At the r2SCAN level, ZrTaAg (#129) shows an ε_2 at 0.5 eV excluding the intraband (Drude) term of 42, an ε_2 at 0.75 eV excluding the intraband (Drude) term of 32, an ε_2 at 1 eV excluding the intraband (Drude) term of 24, an ε_2 at 1.25 eV excluding the intraband (Drude) term of 23, an ε_2 at 1.5 eV excluding the intraband (Drude) term of 24 and an ε_2 at 2 eV excluding the intraband (Drude) term of 23. According to r2SCAN, CaNiGe2 (#71) has an ε_2 at 0.5 eV excluding the intraband (Drude) term of 37, an ε_2 at 0.75 eV excluding the intraband (Drude) term of 35, an ε_2 at 1 eV excluding the intraband (Drude) term of 38, an ε_2 at 1.25 eV excluding the intraband (Drude) term of 32, an ε_2 at 1.5 eV excluding the intraband (Drude) term of 22 and an ε_2 at 2 eV excluding the intraband (Drude) term of 15. At the r2SCAN level, LaPd2Cu3 (Cmmm) shows an ε_2 at 3 eV excluding the intraband (Drude) term of 12 and an ε_2 at 5 eV excluding the intraband (Drude) term of 6.3. According to r2SCAN, Sr2LaRh4Sn3 (P-4m2) has an ε_2 at 0.5 eV excluding the intraband (Drude) term of 49, an ε_2 at 0.75 eV excluding the intraband (Drude) term of 37, an ε_2 at 1 eV excluding the intraband (Drude) term of 29, an ε_2 at 1.25 eV excluding the intraband (Drude) term of 23, an ε_2 at 1.5 eV excluding the intraband (Drude) term of 20 and an ε_2 at 2 eV excluding the intraband (Drude) term of 15. According to r2SCAN, Hf4SiC2P (#187) has an ε_2 at 3 eV excluding the intraband (Drude) term of 12 and an ε_2 at 5 eV excluding the intraband (Drude) term of 8.3. At the r2SCAN level, Ti6BN3 (#11) shows an ε_2 at 0.5 eV excluding the intraband (Drude) term of 72, an ε_2 at 0.75 eV excluding the intraband (Drude) term of 43, an ε_2 at 1 eV excluding the intraband (Drude) term of 33, an ε_2 at 1.25 eV excluding the intraband (Drude) term of 27, an ε_2 at 1.5 eV excluding the intraband (Drude) term of 23 and an ε_2 at 2 eV excluding the intraband (Drude) term of 18. At the r2SCAN level, Ca12Ag6In (Im-3) shows an ε_2 at 0.5 eV excluding the intraband (Drude) term of 109, an ε_2 at 0.75 eV excluding the intraband (Drude) term of 58, an ε_2 at 1 eV excluding the intraband (Drude) term of 25, an ε_2 at 1.25 eV excluding the intraband (Drude) term of 15, an ε_2 at 1.5 eV excluding the intraband (Drude) term of 16 and an ε_2 at 2 eV excluding the intraband (Drude) term of 10. At the r2SCAN level, Th2Re2Si2C (#12) shows an ε_2 at 0.5 eV excluding the intraband (Drude) term of 22, an ε_2 at 0.75 eV excluding the intraband (Drude) term of 17, an ε_2 at 1 eV excluding the intraband (Drude) term of 27, an ε_2 at 1.25 eV excluding the intraband (Drude) term of 25, an ε_2 at 1.5 eV excluding the intraband (Drude) term of 24 and an ε_2 at 2 eV excluding the intraband (Drude) term of 19. According to r2SCAN, CaPd2Sn2 (#12) has an ε_2 at 0.5 eV excluding the intraband (Drude) term of 33, an ε_2 at 0.75 eV excluding the intraband (Drude) term of 27, an ε_2 at 1 eV excluding the intraband (Drude) term of 26, an ε_2 at 1.25 eV excluding the intraband (Drude) term of 21, an ε_2 at 1.5 eV excluding the intraband (Drude) term of 19 and an ε_2 at 2 eV excluding the intraband (Drude) term of 14. At the r2SCAN level, Y3Ga2Si3 (#63) shows an ε_2 at 0.5 eV excluding the intraband (Drude) term of 62, an ε_2 at 0.75 eV excluding the intraband (Drude) term of 47, an ε_2 at 1 eV excluding the intraband (Drude) term of 38, an ε_2 at 1.25 eV excluding the intraband (Drude) term of 31, an ε_2 at 1.5 eV excluding the intraband (Drude) term of 23 and an ε_2 at 2 eV excluding the intraband (Drude) term of 18. At the r2SCAN level, RuPdAl2 (#123) shows an ε_2 at 0.5 eV excluding the intraband (Drude) term of 11, an ε_2 at 0.75 eV excluding the intraband (Drude) term of 9.0, an ε_2 at 1 eV excluding the intraband (Drude) term of 11, an ε_2 at 1.25 eV excluding the intraband (Drude) term of 14, an ε_2 at 1.5 eV excluding the intraband (Drude) term of 18 and an ε_2 at 2 eV excluding the intraband (Drude) term of 16. At the r2SCAN level, Sc7Sn3N2 (I4/mmm) shows an ε_2 at 0.5 eV excluding the intraband (Drude) term of 42, an ε_2 at 0.75 eV excluding the intraband (Drude) term of 18, an ε_2 at 1 eV excluding the intraband (Drude) term of 20, an ε_2 at 1.25 eV excluding the intraband (Drude) term of 21, an ε_2 at 1.5 eV excluding the intraband (Drude) term of 15 and an ε_2 at 2 eV excluding the intraband (Drude) term of 16.